GGA-PBE gives Br substituting for Te (Br_Te) (site 3 of 3) in SnPtS2Te2 (Cm) (1 of 8 replaced) (remark: doubtful) a total spin moment per cell of 0.002 μ_B and a largest single-site spin moment (m_max) of 0.000 μ_B. PBE+D3 gives Sb substituting for Sn (Sb_Sn) in NaSnN (P63mc) (with 25% antimony) (remark: doubtful) a total spin moment per cell of 0.162 μ_B and a largest single-site spin moment (m_max) of 0.029 μ_B. PBE+D3(BJ) predicts that Te substituting for I (site 1 of 2) in 4H-CdI2 (P63mc) (1 in 16) (remark: doubtful) has a total spin moment per cell of 1 μ_B. AM05 predicts that Pb substituting for Ga (Pb_Ga) in GaAlO3 (R-3) (1 of 8 replaced) has a total spin moment per cell of 0.926 μ_B and a largest single-site spin moment (m_max) of 0.239 μ_B. PBEsol+D3(BJ) predicts that Ge substituting for Sb (Ge_Sb) in indium antimonide (1 of 16 replaced) (remark: doubtful) has a total spin moment per cell of 0.005 μ_B and a largest single-site spin moment (m_max) of 0.001 μ_B. GGA-PBEsol predicts that N substituting for O (N_O) (next to 3 Cd and 3 Zn) in MgCdZnO3 (P3m1) (1 of 12 replaced) (remark: doubtful: the moment doesn't fit the electron count, so bands are partly filled on this k-mesh) has a total spin moment per cell of 0.887 μ_B and a largest single-site spin moment (m_max) of 0.311 μ_B. LDA gives Cl substituting for O (Cl_O) (site 3 of 3) in tricalcium tungstate (P21/c) (with 8.33% chlorine) a total spin moment per cell of 0.949 μ_B and a largest single-site spin moment (m_max) of 0.509 μ_B. GGA-PBEsol gives a neutral B vacancy defect (Vac_B) (4-fold site) in alpha-bismuth triborate (C2) (30 atoms per supercell) a total spin moment per cell of 3 μ_B and a largest single-site spin moment (m_max) of 0.611 μ_B. HSE gives a neutral Zn vacancy defect (Vac_Zn) in Cd3ZnS2Se2 (P1) (32 atoms per supercell) (remark: doubtful) a total spin moment per cell of 1.985 μ_B. HSE gives Sb substituting for Mo (Sb_Mo) in molybdenite (molybdenum disulfide) (P63/mmc) (with 12.5% antimony) (remark: doubtful) a total spin moment per cell of 0.500 μ_B and a largest single-site spin moment (m_max) of 0.113 μ_B. mBJ gives a neutral F interstitial defect (F_i) in Si5GeN8 (Pm) (28 atoms per supercell) (remark: doubtful) a total spin moment per cell of 0.241 μ_B and a largest single-site spin moment (m_max) of 0.047 μ_B. revTPSS predicts that a neutral Zr vacancy defect (Vac_Zr) (4-fold site) in HfZr2TiO8 (I-4) (24 atoms per supercell) has a total spin moment per cell of 4 μ_B and a largest single-site spin moment (m_max) of 0.430 μ_B. GGA-PBE predicts that a neutral Li vacancy (3-fold site) in Li2HfWO6 (R3) (40-atom cell) has a total spin moment per cell of 0.999 μ_B and a largest single-site spin moment (m_max) of 0.121 μ_B. AM05 predicts that a neutral Si vacancy in Y2GeSiO7 (Cm) (55-atom cell) has a total spin moment per cell of 4 μ_B and a largest single-site spin moment (m_max) of 1.099 μ_B. GGA-PBE predicts that N substituting for S (N_S) (next to 4 Hg) in HgZnSTe (R3m) (1 of 8 replaced) (remark: doubtful: the moment doesn't fit the electron count, so bands are partly filled on this k-mesh) has a total spin moment per cell of 0.635 μ_B and a largest single-site spin moment (m_max) of 0.081 μ_B. HSE gives a neutral Al vacancy defect (Vac_Al) in zincblende aluminum phosphide (F-43m) (32 atoms per supercell) (remark: doubtful) a total spin moment per cell of 3 μ_B.